First-principles data

CCSD(T)//ωB97X-D3(BJ) predicts that the gas-phase dissociative electron attachment e⁻ + NbOBr3 → NbOBr2 + Br⁻ (remark: not checked against measurements; some of this molecule's thresholds have a large triples correction) has a thermochemical threshold energy at 0 K of 0.52 eV.
r2SCAN-D4//ωB97X-D3(BJ) gives the gas-phase dissociative electron attachment e⁻ + NEtMe2 → NEtMe + CH3⁻ (parent molecule: ethyldimethylamine) (remark: not checked against measurements) a thermochemical threshold energy at 0 K of 2.97 eV.
B2GP-PLYP-D3(BJ)//ωB97X-D3(BJ) predicts that the dissociation of an isolated NF2Cl molecule into NF2 and Cl⁻ upon capture of a free electron (remark: not checked against measurements) has a thermochemical threshold energy at 0 K of -2.19 eV.
PBE0-D3(BJ)//ωB97X-D3(BJ) gives the gas-phase dissociative ionization e⁻ + SiMe2(NHtBu) → SiMe2⁺ + NHtBu + 2 e⁻ (remark: not checked against measurements) a thermochemical threshold energy at 0 K of 10.82 eV.
r2SCAN-D4//ωB97X-D3(BJ) gives dissociative ionization of gaseous TaCl5 into TaCl4 + Cl⁺ + 2 e⁻ by electron impact (remark: not checked against measurements) a thermochemical threshold energy at 0 K of 16.80 eV.
ωB97M-V//ωB97X-D3(BJ) predicts that non-resonant production of the fragment ion pair As⁺ + CF3⁻ by electron impact on gaseous As(CF3) (remark: not checked against measurements; an atom's spin-orbit lowering may be too small) has a thermochemical threshold energy at 0 K of 10.19 eV.
PBE0-D3(BJ)//ωB97X-D3(BJ) gives the gas-phase dissociative electron attachment e⁻ + PMe2(NHMe) → PMe(NHMe)⁻ + CH3 (remark: not checked against measurements) a thermochemical threshold energy at 0 K of 2.55 eV.
B2GP-PLYP-D3(BJ)//ωB97X-D3(BJ) gives the gas-phase dissociative ionization e⁻ + Ta(NtBu)Br3 → Ta(NtBu)Br2⁺ + Br + 2 e⁻ (remark: not checked against measurements) a thermochemical threshold energy at 0 K of 11.80 eV.